Simulation summary

formula  system  functional  remark  smallest bonded Ge–Ge distance [Å]  largest bond length d(Ge–Ge) [Å]  bond length between surface Ge and adsorbate N [Å]
bare Ge(100) p(2×2) surface with tilted dimers  surface Ge atom (bonded to 2 Ge, and to N of the adsorbate; 0.2 Å above the adsorbate-free surface's top heavy atom) beside reacted NH (inserted into a surface Ge-Ge bond), θ = 0.78 nm⁻²  r²SCAN+rVV10  other products may be lower  2.54  2.59  1.95